{"compound": "fcc Al(111) with a single S adatom per supercell", "system": "111 Å² surface cell", "method": "r²SCAN", "average interfacial Al-S bond length (added atoms to substrate) [Å]": 2.34}